Computed values

* GaN(0001) with θ(F) = 3/4 ML, 1 ML being one per top Ga, recoil ejection of F from the surface, kick along the outward normal to the F atom, which has 1 F-Ga bond to the surface and is outermost, 1.05 nm² cell at 0 K, one trajectory after a recoil of 5.735 eV: r2SCAN molecular dynamics height of the F atom above its initial position at 7.38 fs 0.53 Å, height of the F atom above its initial position at 16.32 fs 1.06 Å, height of the F atom above its initial position at 25.64 fs 1.50 Å, height of the F atom above its initial position at 39.69 fs 2.03 Å, height of the F atom above its initial position at 56.3 fs 2.55 Å
* initially bare W(110), then modified (added F: 4.7 per nm²), recoil ejection of F from the surface, kick along the outward normal to the F atom, which has 3 F-W bonds to the surface and lies 0.12 Å below the highest atom, 0.85 nm² cell at 0 K, one trajectory after a recoil of 5.452 eV: r2SCAN molecular dynamics height of the F atom above its initial position at 7.45 fs 0.54 Å, height of the F atom above its initial position at 16 fs 1.07 Å, height of the F atom above its initial position at 24.5 fs 1.51 Å, height of the F atom above its initial position at 36.88 fs 2.04 Å, height of the F atom above its initial position at 51.63 fs 2.56 Å, height of the F atom above its initial position at 64.92 fs 3.01 Å